With r2SCAN, we obtain for Pd2AgAu3 in Fddd a mean atomic volume of 16.5 Å3/atom.